Simulation summary

- orthorhombic perovskite magnesium metagermanate: MACE-MPA-0 (machine-learned potential) lowest Γ-point phonon frequency excluding acoustic modes (imaginary reported as negative) -57.60 cm^-1
- MgSc2Pd3 [P4/mmm], +1.2% uniaxial strain along [110]: r2SCAN meta-GGA strain energy E_s 1.095 meV/atom, uniaxial stress (+ tensile, − compressive) 1.578 GPa
- SbB3As4 [P-4m2, no. 115]: DFT-LDA formation enthalpy 0.15 eV atom⁻¹
- NiCu3 [Cmmm, no. 65]: AM05 cell volume per atom 10.9 A^3/atom
- HfNb2V3N6 [P312, no. 149]: HSE06 hybrid DFT (remark: doubtful) net magnetic moment μ 0.07 Bohr magnetons per atom
- YAsTe [P4/nmm, no. 129], constrained to the ScAsTe lattice: MACE-MPA-0 (machine-learned potential) lowest Γ-point phonon frequency excluding acoustic modes (imaginary reported as negative) -66.08 cm^-1
- KF2H [P63/mmc, no. 194]: HISS theoretical band-gap energy 9.76 eV
- Zr2Sn [Cmmm, no. 65]: DFT (PBEsol) electronic density of states near the Fermi level (within about 0.2 eV) 0.765 states/eV per atom, VRH shear modulus G 47.57 GPa, VRH Young's modulus 124.8 GPa, ν (Hill average) 0.312, longitudinal wave velocity of the polycrystalline aggregate 4.741 km s⁻¹, polycrystalline transverse sound velocity 2.478 km s⁻¹
- CrWMo2Pt8 [I4/mmm, no. 139]: DFT (PBEsol) (remark: doubtful: the cell and its end members may not have kept one structure) energy of mixing ΔE_mix (reference states: WMoPt4 and CrMoPt4, both in space group P4/mmm) -9.173 meV/atom
- Ba2Ca2SiGeTe8 [Pm, no. 6]: DD-RSH-CAM theoretical band-gap energy 1.45 eV
- Hg6S5Se [P31m, no. 157]: Stillinger-Weber (force field) (remark: without LO-TO splitting) highest Γ-point phonon frequency 347 cm^-1
- CaPt3Si [I4mm, no. 107]: r2SCAN meta-GGA out-of-plane (c-axis) ρλ product 33.51 10⁻¹⁶ Ω m²